{"compound": "CdVF4", "space_group": "P2/c, No. 13", "method": "r2SCAN+U", "total magnetic moment per atom [Bohr magnetons per atom]": 0.0}
{"compound": "K3TaTe4", "space_group": "R3c, No. 161", "method": "PBE", "total magnetic moment per atom [Bohr magnetons per atom]": 0.0}
{"compound": "Ca3Fe2O5Br2", "space_group": "Fmm2", "method": "r2SCAN", "total magnetic moment per atom [Bohr magnetons per atom]": 0.0}
{"compound": "Sm2Be2SiO7", "space_group": "P-421m", "method": "HSE06", "remark": "4f moments left out", "total magnetic moment per atom [Bohr magnetons per atom]": 0.0}
{"compound": "KBaZn2Ge2", "space_group": "P-3m1", "method": "r2SCAN", "total magnetic moment per atom [Bohr magnetons per atom]": 0.0}
{"compound": "CrTh2ReN6", "space_group": "Fm-3m", "method": "r2SCAN", "total magnetic moment per atom [Bohr magnetons per atom]": 0.0}
{"compound": "KBiP2O7", "space_group": "Cmcm, No. 63", "method": "r2SCAN", "total magnetic moment per atom [Bohr magnetons per atom]": 0.0}
{"compound": "Pt(IO3)2", "space_group": "P-1, No. 2", "method": "r2SCAN+D4", "total magnetic moment per atom [Bohr magnetons per atom]": 0.0}
{"compound": "NiSeO4", "space_group": "Cmcm", "method": "r2SCAN+rVV10", "total magnetic moment per atom [Bohr magnetons per atom]": 0.0}
{"compound": "Hg4S3", "space_group": "C2, No. 5", "method": "HSE06+D3", "total magnetic moment per atom [Bohr magnetons per atom]": 0.0}
{"compound": "Ba3AlAs3", "space_group": "Cmce, No. 64", "method": "r2SCAN+rVV10", "total magnetic moment per atom [Bohr magnetons per atom]": 0.0}
{"compound": "AgHgSBr", "space_group": "P31, No. 144", "method": "r2SCAN+rVV10", "total magnetic moment per atom [Bohr magnetons per atom]": 0.0}
{"compound": "W2Re3Be", "space_group": "P63/mmc", "method": "r2SCAN", "total magnetic moment per atom [Bohr magnetons per atom]": 0.0}
{"compound": "KOsO2F2", "space_group": "I4/mcm, No. 140", "method": "r2SCAN+rVV10", "total magnetic moment per atom [Bohr magnetons per atom]": 0.0}
{"compound": "Hf3Se", "space_group": "I-4", "method": "r2SCAN", "total magnetic moment per atom [Bohr magnetons per atom]": 0.0}
{"compound": "manganese molybdate", "space_group": "Cmcm, No. 63", "method": "PBE", "total magnetic moment per atom [Bohr magnetons per atom]": 0.0}
{"compound": "ordered Hg0.2Zn0.8S", "space_group": "I-4, No. 82", "method": "r2SCAN+rVV10", "total magnetic moment per atom [Bohr magnetons per atom]": 0.0}
{"compound": "CaMg2", "space_group": "P63/mmc", "method": "r2SCAN", "total magnetic moment per atom [Bohr magnetons per atom]": 0.0}
{"compound": "Ba2PdTe", "space_group": "R-3m, No. 166", "method": "r2SCAN+rVV10", "total magnetic moment per atom [Bohr magnetons per atom]": 0.0}
{"compound": "TaMnFe4", "space_group": "F-43m, No. 216", "method": "r2SCAN", "total magnetic moment per atom [Bohr magnetons per atom]": 2.0}
{"compound": "SrEu2HgSe4", "space_group": "Cmmm, No. 65", "method": "r2SCAN+rVV10", "remark": "the magnetic order is undecided", "total magnetic moment per atom [Bohr magnetons per atom]": 1.7}
{"compound": "MgCu2-type CaAl2", "method": "PBE", "total magnetic moment per atom [Bohr magnetons per atom]": 0.0}
{"compound": "Na2Yb2Bi2F", "space_group": "I4/mmm, No. 139", "method": "r2SCAN", "total magnetic moment per atom [Bohr magnetons per atom]": 0.0}
{"compound": "BiHfO3Br", "space_group": "P4/nmm, No. 129", "method": "r2SCANh", "total magnetic moment per atom [Bohr magnetons per atom]": 0.0}